Simulation summary

Within SevenNet-0 (machine-learned potential), Li2GeSe3 in Imm2 is found to have a volume of 24 Å³ per atom.
Al2PSb in P3m1 (ε_[11-20] = +3%, uniaxial) was studied in TM, where its volume equals 25 Å³ per atom.
Within DFT (LDA), CdInPSe in R3m is found to have a volume of 26 Å³ per atom.
Zr2Pt2GePb in R3m was studied in SevenNet-0 (machine-learned potential), where its volume equals 22 Å³ per atom.